Simulation summary

According to EAM (force field), NiAu in P4/nmm (at p = 8 GPa) has a mean atomic volume of 13 Å³/atom.
According to r²SCAN, LiTiNO in Pmmn has a ΔE$_f$ of -2.2 eV/atom.
At the GGA-PBEsol level, MgTa$_2$O$_6$ in Amm2 shows a θ$_D$ from elastic constants of 236.7 K.
At the PET-OMat-S (machine-learned potential) level, TaNb$_3$Mo$_4$ in Pmmm (ε_[010] = +1.6%, uniaxial) shows an energy difference ΔE with respect to the unstrained lattice of 1.644 meV atom⁻¹ and a uniaxial stress σ (positive in tension) of 1.999 GPa.
According to HISS+SOC, Sr$_2$AuAl in R3m has a mean atomic volume of 36 Å³/atom.
At the GGA-PBEsol level, AgAl7 in Cmmm (remark: without LO-TO splitting) shows a highest optical phonon frequency at Γ of 324 1/cm.
At the WC level, GeSi$_3$ in P3m1 (biaxially strained by -2.4% in the (0001) plane) shows an energy difference ΔE with respect to the unstrained lattice of 16.84 meV atom⁻¹ and an average in-plane normal stress (+ tensile, − compressive) of -5.590 GPa.
At the HSE level, NbMo2Se2Te4 in P3m1 shows a theoretical E$_{gap}$ of 0.0 eV.
According to sX-LDA, zinc-blende BeS in F$\bar{4}$3m has a mean atomic volume of 14 Å³/atom.
According to HISS, Y$_2$Sc$_2$Se$_3$S in Pm has a theoretical E$_{gap}$ of 0.0 eV.
According to r2SCAN+SOC, HfPtSSe$_3$ in P3m1 has a theoretical E$_{gap}$ of 0.5 eV.
At the GGA-PBEsol level, MgLu$_3$O in Pm$\bar{3}$m (biaxially strained by +3% in the (111) plane) (remark: without LO-TO splitting) shows a highest optical phonon frequency at Γ of 339 1/cm.